Computed values

crystal & symmetry & functional & bulk modulus B [GPa] \\
\hline
Sr₃SSe₂ & Immm & PET-OMat-S (machine-learned potential) & 44 \\
GeSnS2 & C2/m & PET-OMat-S (machine-learned potential) & 49 \\
Ta₂V₃C₂N₃ & P6̄m2 & PBEsol & 327 \\
Y₆AlSnC₂ & Fm3̄m & PBEsol & 87 \\
YScCu & I4mm & HSEsol & 66 \\
VNi₂Ga & Fm3̄m & PET-OMAD-S (machine-learned potential) & 192 \\
Y₂PtP & Amm2 & HSE06 & 106 \\
Mg₂CuAlSe₄ & I4̄2m & PBEsol & 58 \\